{"compound": "Sr3Bi2", "space_group": "P-3m1", "system": "Sn substituting for Bi, 1 in 12", "method": "r²SCAN+D3(BJ)", "remark": "doubtful: the moment doesn't fit the electron count, so bands are partly filled on this k-mesh", "M_tot per cell [μ_B]": 0.896, "largest on-site spin moment [μ_B]": 0.302}
{"compound": "Cs2AlGaC4O12", "space_group": "P-1", "method": "hybrid DFT (HSE06)", "ρ [g cm⁻³]": 3.703, "mean distance to the closest neighbouring atom [Å]": 1.521, "cell parameter a [Å]": 4.765, "cell length b [Å]": 7.392, "unit-cell edge length c [Å]": 8.262, "Al–neighbour distance averaged over the 6 closest atoms [Å]": 1.904}